* Ba2Nd7P6 [R-3m]: GGA-PBEsol ρ_calc 5.52 g/cc, E_compound − E_competing phases 32 meV atom⁻¹, electronic DOS g(E_F) 0.63 per eV per atom
* NaSrCaAu2 [P4_2/mnm]: r²SCAN ρ_calc 6.52 g/cc, E_compound − E_competing phases 28 meV atom⁻¹, cohesive energy of the solid 2.99 eV atom⁻¹, electronic DOS g(E_F) 0.46 per eV per atom